Simulation summary

## Co6PtNi2Al3 [P-1]
PBEsol results
DOS within ~0.4 eV of EF: 1.123 states/eV per atom
degree of spin polarisation around EF: -52.49 %
maximum site-projected spin moment: 1.268 Bohr magnetons